{"compound": "chlorine-terminated silicon (111) with one chlorine atom on each outermost silicon atom", "system": "In atom (in C2H6In; bonded to 2 C, and to Cl of the surface) of reacted InMe3 (split into C2H6ClIn (with Cl from the slab, with no bond to the surface) and CH3 (on Si)), at a coverage of 0.87/nm²", "method": "r²SCAN ΔSCF on r²SCAN+rVV10 geometries", "remark": "its lab check passed, but had no case like this; its calibration, in a metal, may not carry over; other products may be lower", "In 3d5/2 binding energy (referenced to the vacuum level of the adsorbate-free surface, calibrated to one measured line) [eV]": 450.21}
{"compound": "hydroxylated α-Al2O3(0001), with 15.3 bridging OH per nm²", "system": "In atom (bonded to 3 C, and to O of the surface) of intact adsorbed InEt3, coverage 0.73 per nm²", "method": "PBEsol ΔSCF on r²SCAN+rVV10 geometries", "remark": "its lab check passed, but had no case like this; its calibration, in a metal, may not carry over", "In 3d5/2 binding energy (referenced to the vacuum level of the adsorbate-free surface, calibrated to one measured line) [eV]": 448.16}
{"compound": "α-cristobalite SiO2 (101) with silanol number α_OH = 4.9 nm⁻² (single silanols)", "system": "In atom (in C2H8HfInO3; bonded to 2 C and 2 O) of the adsorbed product of the step Hf-O-H* + InMe3 → Hf-O-InMe2* + CH4 (earlier: HfCl4 binds at O-H and loses Cl as HCl, then H2O replaces the grafted group's Cl with OH, releasing HCl (three times)), at a coverage of 0.61/nm²", "method": "HSE06 ΔSCF on r²SCAN+rVV10 geometries", "remark": "its lab check passed, but had no case like this; its calibration, in a metal, may not carry over; the product may have lower forms", "In 3d5/2 binding energy (referenced to the vacuum level of the adsorbate-free surface, calibrated to one measured line) [eV]": 450.56}
{"compound": "bare InP (110) substrate", "system": "surface In atom (bonded to 3 P, and to O of the adsorbate; 0.5 Å below the adsorbate-free surface's top heavy atom; one of 2 alike) beside the adsorbed product of the step MoO2Cl2 → MoO2Cl* + Cl*, at a coverage of 0.68/nm²", "method": "r²SCAN ΔSCF on r²SCAN+rVV10 geometries", "remark": "its lab check passed, but had no case like this; its calibration, in a metal, may not carry over; the product may have lower forms", "In 3d5/2 binding energy (referenced to the vacuum level of the adsorbate-free surface, calibrated to one measured line) [eV]": 449.27}
{"compound": "non-crystalline InGaZnO4 carrying 6.9 OH per nm² of surface", "system": "surface In atom (bonded to 4 O, and to Cl of the adsorbate; 1.3 Å below the adsorbate-free surface's top heavy atom) beside reacted SiMe3Cl (split into C3H9Si (on O) and Cl (on In)), at a coverage of 0.86/nm²", "method": "HSE06 ΔSCF on r²SCAN+rVV10 geometries", "remark": "its lab check passed, but had no case like this; one small patch, and a learned potential made the glass; the surface is metastable, as it has a lower form; its calibration, in a metal, may not carry over; other products may be lower", "In 3d5/2 binding energy (referenced to the vacuum level of the adsorbate-free surface, calibrated to one measured line) [eV]": 449.80}
{"compound": "bixbyite In2O3 exposing an adsorbate-free (111) plane", "system": "surface In atom (bonded to 4 O, and to Cl of the adsorbate; 0.9 Å below the adsorbate-free surface's top heavy atom; one of 2 alike) beside the adsorbed product of the step MoO2Cl2 → MoO2Cl* + Cl*, at a coverage of 0.56/nm²", "method": "PBEsol ΔSCF on r²SCAN+rVV10 geometries", "remark": "its lab check passed, but had no case like this; its calibration, in a metal, may not carry over; the product may have lower forms", "In 3d5/2 binding energy (referenced to the vacuum level of the adsorbate-free surface, calibrated to one measured line) [eV]": 449.79}
{"compound": "pristine Mo(110)", "system": "In atom (in CH3In; bonded to C, and to 4 Mo of the surface) of reacted InMe3 (split into CH3In (on Mo) and 2 × CH3 (on Mo)), at a coverage of 0.89/nm²", "method": "PBEsol ΔSCF on r²SCAN+rVV10 geometries", "remark": "its lab check passed, but had no case like this; its calibration, in a metal, may not carry over; other products may be lower", "In 3d5/2 core-electron binding energy (CEBE) from E_F on a scale anchored to one measured line [eV]": 443.52}
{"compound": "pristine Ru(0001)", "system": "In atom (in CH3In; bonded to C, and to 3 Ru of the surface) of reacted InMe3 (split into CH3In (on Ru) and 2 × CH3 (on Ru)), at a coverage of 0.99/nm²", "method": "RPBE ΔSCF on r²SCAN+rVV10 geometries", "remark": "its lab check passed, but had no case like this; its calibration, in a metal, may not carry over; other products may be lower", "In 3d5/2 core-electron binding energy (CEBE) from E_F on a scale anchored to one measured line [eV]": 443.74}
{"compound": "gaseous chlorodimethylindium (InMe2Cl)", "system": "In atom (bonded to 2 C and Cl), isolated molecule", "method": "r²SCAN ΔSCF on r²SCAN+rVV10 geometries", "remark": "its lab check passed, but lacked some of these elements; its calibration, in a metal, may not carry over", "In 3d5/2 core-electron binding energy (CEBE) relative to vacuum after calibration to a single measured line [eV]": 451.48}
{"compound": "hydroxylated monoclinic HfO2(-111), with 2.3 terminal OH and 2.3 bridging OH per nm²", "system": "In atom (bonded to 3 C, and to O of the surface) of intact adsorbed InMe3, coverage 0.76 per nm²", "method": "HSE06 ΔSCF on r²SCAN+rVV10 geometries", "remark": "its lab check passed, but had no case like this; its calibration, in a metal, may not carry over", "In 3d5/2 binding energy (referenced to the vacuum level of the adsorbate-free surface, calibrated to one measured line) [eV]": 449.44}
{"compound": "bare InAs(110)", "method": "HSE06 ΔSCF on r²SCAN+rVV10 geometries", "remark": "its calibration, in a metal, may not carry over", "bulk-like In 3d5/2 binding energy at about 5 Å depth (vacuum-level reference, calibrated using one measured line) [eV]": 448.98, "bulk-like As 3d5/2 binding energy at about 5 Å depth (vacuum-level reference, calibrated using one measured line) [eV]": 45.39}
{"compound": "bare AlN (10-10) substrate", "system": "In atom (in CH3In; bonded to C, and to 2 N of the surface) of reacted InMe3 (split into CH3In (on N) and 2 × CH3 (on Al)), at a coverage of 1.08/nm²", "method": "PBEsol ΔSCF on r²SCAN+rVV10 geometries", "remark": "its lab check passed, but had no case like this; its calibration, in a metal, may not carry over; other products may be lower", "In 3d5/2 binding energy (referenced to the vacuum level of the adsorbate-free surface, calibrated to one measured line) [eV]": 450.17}